Relaxed structures from a DFT study of these cases:
- bulk polar (Pca21) Hf0.5Zr0.5O2; ordered alloy, stress-free
- bulk bcc W; stress-free
- a shorted capacitor of polar (Pca21) Hf0.5Zr0.5O2 (001) between W(110) electrodes; 8 cation planes thick, ordered alloy, bcc W strained to fit the film, single domain

They can include metastable forms, forms that only their symmetry keeps from distorting, and reference structures, such as a clean host or a free molecule. Many lattices were held, and may come from another functional. Learned potentials proposed many of the starting structures, and made any amorphous part.

A periodic stack of film and electrode (21 Hf, 96 O, 6 Sn, 55 W and 21 Zr atoms), relaxed in r2SCAN+rVV10 with its third lattice vector free:
199
Lattice="5.2453 0 0 0.0046 15.1053 0 -0.1075 -6.749 31.8649" pbc="T T T"
Zr 2.515 7.543 0.032
Hf 5.097 10.019 0.086
O 3.365 0.928 0.641
O 0.74 6.617 0.586
O 3.373 10.987 0.632
O 0.745 1.558 0.743
O 3.423 5.962 0.751
O 0.803 11.624 0.797
O 1.394 8.983 1.121
O 4.007 13.599 1.137
O 3.997 3.522 1.184
O 1.353 4.036 1.18
O 4.028 8.607 1.201
O 1.368 14.096 1.163
Zr 2.773 -0.048 2.478
Hf 0.163 2.605 2.502
Zr 2.789 4.92 2.532
Hf 0.155 7.608 2.475
Zr 2.759 10.018 2.491
Hf 0.163 12.71 2.5
O 1.927 6.669 3.117
O 4.543 10.982 3.144
O 4.557 0.901 3.16
O 1.936 1.661 3.161
O 4.56 5.931 3.196
O 1.916 11.716 3.19
O 1.218 3.992 3.743
O 3.839 8.619 3.71
O 1.189 9.011 3.686
O 3.851 13.657 3.708
O 1.215 14.076 3.726
O 3.868 3.563 3.752
Hf 5.056 -0.082 5.021
Hf 5.066 4.928 5.041
Zr 2.449 7.631 5.006
Hf 5.065 9.986 4.994
Zr 2.442 12.694 5.033
Zr 2.433 2.595 5.057
O 3.276 0.854 5.633
O 3.3 10.945 5.643
O 0.641 1.65 5.658
O 3.291 5.903 5.653
O 0.668 6.662 5.67
O 0.663 11.699 5.672
O 4.015 8.605 6.245
O 1.37 9.022 6.233
O 1.354 -1.035 6.266
O 4.002 3.564 6.29
O 1.351 3.998 6.279
O 4.004 13.635 6.254
Hf 0.163 7.649 7.519
Zr 2.785 10.001 7.523
Hf 0.161 12.706 7.533
Zr 2.787 -0.059 7.567
Hf 0.168 2.609 7.573
Zr 2.785 4.938 7.562
O 4.605 0.848 8.115
O 1.979 1.714 8.091
O 1.937 11.733 8.15
O 4.561 5.937 8.195
O 1.934 6.694 8.172
O 4.563 10.968 8.192
O 3.884 -1.478 8.779
O 1.218 -1.036 8.797
O 3.871 3.57 8.82
O 1.246 4.015 8.807
O 3.862 8.611 8.776
O 1.218 9.031 8.774
Zr 2.441 7.647 10.047
Hf 5.059 9.974 10.036
Zr 2.45 12.699 10.041
Hf 5.049 -0.073 10.078
Zr 2.425 2.597 10.119
Hf 5.07 4.926 10.06
O 3.182 0.749 10.447
O 0.556 1.758 10.481
O 3.305 5.93 10.717
O 0.659 6.68 10.717
O 3.286 10.93 10.686
O 0.673 11.683 10.702
O 3.958 -1.522 11.297
O 1.35 -1.056 11.307
O 4.005 3.586 11.338
O 1.313 4.061 11.334
O 4.001 8.606 11.315
O 1.36 9.022 11.313
Hf 0.161 -2.433 12.522
Zr 2.802 -0.023 12.523
Hf 0.149 7.631 12.544
O 2.131 1.897 12.628
Hf 0.192 2.569 12.552
Zr 2.806 4.958 12.572
Zr 2.775 10.013 12.553
O 4.738 0.664 12.656
O 1.933 6.71 13.232
O 4.591 10.923 13.208
O 1.938 11.723 13.236
O 4.583 5.94 13.302
O 3.939 -1.565 13.825
O 1.221 -1.043 13.811
O 3.906 3.563 13.844
O 1.322 4.081 13.87
O 3.844 8.61 13.87
O 1.201 9.01 13.861
O 3.109 0.707 14.73
O 0.511 1.78 14.734
Hf 4.997 -0.066 14.908
Zr 2.414 2.575 14.942
Zr 2.391 -2.268 15.08
Hf 5.071 4.826 15.126
Zr 2.377 7.647 15.085
Hf 5.019 9.962 15.057
O 3.379 5.949 15.709
O 3.412 11.124 15.723
O 0.773 11.641 15.772
O 0.803 6.458 15.976
O 3.761 -1.245 16.399
O 1.135 -0.965 16.418
O 3.882 3.567 16.426
O 1.221 3.729 16.447
O 3.804 8.659 16.419
O 1.197 8.979 16.418
Sn 5.112 -2.44 17.396
Sn 2.588 4.989 17.41
Sn 2.481 0.394 17.529
Sn 5.175 2.157 17.51
Sn 2.615 10.183 17.483
Sn 5.17 7.605 17.649
O 4.862 9.551 18.654
O 2.226 -2.139 18.957
O 4.709 -0.731 19.017
O 2.989 3.211 19.036
O 0.164 4.614 18.974
O 2.134 8.618 19.012
W 0.444 -2.284 20.146
W 4.467 6.082 20.119
W 3.186 -3.522 20.16
W 2.942 -0.751 20.235
W 1.928 4.689 20.188
W 0.863 10.126 20.18
W 4.723 3.226 20.267
W 3.808 8.738 20.308
W 0.045 0.635 20.375
W 2.37 1.83 20.378
W 1.495 7.324 20.411
W 4.787 -4.288 22.374
W 1.931 -2.913 22.381
W 4.307 -1.554 22.425
W 1.417 -0.207 22.444
W 3.374 3.98 22.445
W 2.913 6.685 22.45
W 0.035 8.067 22.431
W 2.419 9.462 22.416
W 3.832 1.212 22.485
W 1.003 2.626 22.477
W 0.487 5.3 22.451
W 0.955 -4.973 24.612
W 3.342 -3.603 24.612
W 0.485 -2.232 24.635
W 1.46 7.385 24.644
W 3.831 8.758 24.645
W 2.868 -0.865 24.656
W 0.019 0.511 24.667
W 2.408 1.889 24.664
W 4.794 3.259 24.676
W 1.936 4.652 24.682
W 4.319 6.01 24.672
W 2.382 -5.68 26.823
W 4.795 -4.294 26.816
W 1.919 -2.937 26.82
W 4.292 -1.547 26.853
W 1.444 -0.165 26.883
W 3.827 1.166 26.916
W 0.968 2.554 26.87
W 3.349 3.933 26.88
W 0.505 5.35 26.897
W 2.882 6.697 26.894
W 0.009 8.073 26.893
W 3.308 -3.705 28.913
W 0.535 -2.191 28.928
W 2.027 4.581 28.945
W 4.86 3.277 29.002
W 3.785 8.842 28.978
W 0.876 -4.982 29.097
W 2.862 -0.955 29.107
W -0.076 0.37 29.122
W 2.365 1.747 29.11
W 4.3 5.923 29.145
W 1.422 7.503 29.094
O 1.259 3.212 30.364
O 3.25 7.443 30.446
O 4.103 1.955 30.456
O 0.575 -3.397 30.609
O 3.184 -2.53 30.623
O 0.474 6.63 30.698
Zr 2.289 -4.144 31.827
Hf 4.926 -1.848 31.817
Zr 2.314 5.913 31.814
Hf 4.953 8.294 31.846

A periodic stack of film and electrode (21 Hf, 96 O, 6 Sn, 55 W and 21 Zr atoms), relaxed in r2SCAN+rVV10 with its third lattice vector free:
199
Lattice="5.2453 0 0 0.0046 15.1053 0 0.4565 -4.7636 31.8945" pbc="T T T"
Sn 5.148 5.029 0.12
O 3.471 6.036 0.714
O 3.434 11.042 0.732
O 0.789 11.604 0.681
O 3.583 1.082 0.848
O 0.944 1.507 0.812
O 0.901 6.616 0.766
O 4.046 13.68 0.987
O 1.42 14.026 1.034
O 4.083 3.628 1.148
O 1.479 3.968 1.086
O 1.44 8.985 1.119
O 4.059 8.617 1.172
Zr 2.75 -0.038 2.391
Hf 0.15 2.549 2.441
Hf 0.121 12.669 2.363
Zr 2.773 4.996 2.465
Hf 0.185 7.666 2.473
Zr 2.779 10.024 2.451
O 1.877 11.696 3.149
O 1.886 1.59 3.241
O 4.562 5.976 3.182
O 1.917 6.66 3.229
O 4.53 11.03 3.214
O 4.509 0.961 3.263
O 3.793 13.682 3.612
O 1.14 14.034 3.631
O 3.804 3.618 3.69
O 1.163 3.962 3.66
O 3.842 8.639 3.708
O 1.196 9.032 3.702
Zr 2.436 12.675 4.931
Hf 5.066 -0.088 4.962
Zr 2.449 2.596 4.986
Hf 5.075 4.952 4.968
Zr 2.454 7.653 5.008
Hf 5.06 9.998 4.984
O 3.322 0.905 5.705
O 0.687 1.588 5.73
O 3.324 5.941 5.682
O 0.686 6.641 5.72
O 3.302 10.973 5.676
O 0.689 11.673 5.704
O 4.033 3.591 6.234
O 1.385 3.98 6.221
O 4.026 13.643 6.201
O 1.39 14.041 6.203
O 4.024 8.627 6.254
O 1.374 9.019 6.251
Zr 2.771 -0.071 7.491
Hf 0.155 2.615 7.499
Zr 2.777 4.971 7.504
Hf 0.16 7.658 7.516
Zr 2.778 10.006 7.516
Hf 0.157 12.687 7.485
O 4.535 0.93 8.229
O 1.914 1.64 8.203
O 4.543 5.967 8.23
O 1.92 6.684 8.209
O 4.545 10.998 8.226
O 1.913 11.714 8.197
O 1.193 -1.048 8.752
O 3.842 3.601 8.767
O 1.198 3.992 8.762
O 3.847 8.632 8.786
O 1.205 9.027 8.793
O 3.843 13.663 8.751
Hf 5.059 -0.083 10.014
Zr 2.443 2.613 10.025
Hf 5.063 4.962 10.029
Hf 5.059 9.986 10.043
Zr 2.443 12.676 10.025
Zr 2.442 7.654 10.055
O 3.299 0.893 10.716
O 0.668 1.62 10.73
O 3.295 5.925 10.714
O 3.294 10.955 10.72
O 0.667 11.696 10.725
O 0.67 6.665 10.752
O 4.015 -1.453 11.29
O 1.369 -1.05 11.289
O 4.013 3.589 11.302
O 1.375 3.988 11.292
O 4.016 8.615 11.327
O 1.369 9.028 11.34
Zr 2.782 -0.08 12.543
Hf 5.406 2.62 12.531
Hf 5.411 12.682 12.541
Zr 2.78 4.976 12.56
Hf 5.423 7.662 12.581
Zr 2.799 10.007 12.585
O 4.554 0.914 13.239
O 1.921 1.651 13.208
O 4.589 5.917 13.216
O 1.96 6.721 13.223
O 4.596 10.949 13.225
O 1.958 11.759 13.186
O 3.857 -1.461 13.822
O 1.205 -1.03 13.829
O 3.865 3.57 13.846
O 1.221 3.987 13.818
O 3.89 8.602 13.868
O 1.246 9.051 13.91
Hf 5.055 4.925 15.041
Hf 5.029 -0.078 15.062
Zr 2.436 2.558 15.055
Zr 2.446 7.673 15.117
Hf 5.054 10.003 15.102
Zr 2.408 12.727 15.069
O 3.314 5.912 15.649
O 3.259 10.96 15.607
O 3.239 0.826 15.674
O 0.658 6.687 15.668
O 0.657 11.735 15.655
O 0.63 1.622 15.76
O 1.352 3.905 16.349
O 3.98 -1.486 16.385
O 1.274 -0.974 16.406
O 3.953 3.614 16.434
O 3.946 8.7 16.42
O 1.309 8.977 16.566
Hf 5.269 7.532 17.518
Zr 2.757 10.17 17.547
Hf 5.426 -2.385 17.569
Hf 5.381 2.638 17.552
Zr 2.706 4.968 17.571
Zr 2.831 -0.243 17.653
O 2.135 12.101 17.914
O 0.781 5.704 18.03
O 4.755 10.843 17.951
O 4.112 1.215 18.117
O 3.357 6.841 18.059
O 1.479 1.279 18.505
W 2.145 -2.779 19.999
W 0.736 5.374 20.018
W 4.908 10.826 19.985
W 3.223 6.836 20.067
W 4.464 -1.455 20.184
W 1.555 -0.093 20.182
W 4.075 1.292 20.163
W 1.34 2.684 20.161
W 3.668 4.031 20.203
W 5.522 8.194 20.327
W 2.604 9.532 20.316
W 0.703 -2.161 22.323
W 3.08 -0.774 22.349
W 5.041 3.361 22.345
W 2.175 4.736 22.338
W 5.483 0.616 22.358
W 2.626 1.972 22.357
W 4.564 6.089 22.359
W 1.691 7.43 22.371
W 4.071 8.863 22.372
W 1.201 10.274 22.37
W 3.573 11.616 22.351
W 0.738 5.392 24.55
W 2.147 -2.807 24.559
W 4.537 -1.459 24.568
W 1.672 -0.098 24.557
W 4.066 1.295 24.561
W 1.203 2.661 24.568
W 3.587 4.029 24.556
W 3.144 6.79 24.551
W 5.517 8.159 24.559
W 2.633 9.537 24.56
W 5.008 10.92 24.558
W 1.662 7.427 26.745
W 1.221 10.247 26.745
W 3.561 -3.509 26.791
W 0.696 -2.15 26.826
W 3.085 -0.787 26.786
W 5.456 0.566 26.791
W 2.603 1.967 26.772
W 5.016 3.382 26.775
W 2.185 4.753 26.763
W 4.542 6.076 26.766
W 4.079 8.868 26.757
W 1.185 2.692 28.827
W 5.549 8.215 28.819
W 4.074 1.326 28.877
W 2.632 9.38 28.877
W 5.048 -4.243 29.024
W 2.199 -2.964 29.004
W 1.696 -0.185 28.97
W 3.198 6.826 28.956
W 4.484 -1.513 29.102
W 3.453 3.94 29.098
W 0.754 5.332 29.06
O 0.564 1.276 30.122
O 4.953 6.854 30.13
O 3.171 -4.323 30.176
O 3.385 -0.018 30.204
O 2.529 5.455 30.235
O 0.684 -1.153 30.542
Sn 5.588 -4.733 31.748
Sn 2.904 7.84 31.746
Sn 2.992 -2.217 31.79
Sn 2.997 2.884 31.768
Sn 5.538 5.205 31.824
